In2Ga4P3As3 (No. 156) | HSE06 hybrid DFT | computed bandgap 0.94 eV
ZrSnS4 (Cm) | HSE06+D3(BJ) | computed bandgap 1.87 eV